According to DFT-r2SCAN, HgZnS2 (space group Pmc21) (at 300 K) has a frequency below which heat is carried in 100 nm grains (50%) of 68 cm-1 and a frequency below which heat is carried in 100 nm grains (90%) of 137 cm-1.

At the DFT-r2SCAN level, Ca2PdNbO6 (space group P21/m) shows a highest phonon frequency of 811 cm-1, a mean phonon frequency of 330 cm-1, a Debye temperature of the mean phonon frequency of 633 K, a widest phonon gap of 28 cm-1, a zero point energy of 61.4 meV/atom and an isochoric specific heat at 298 K of 0.528 J/(g K).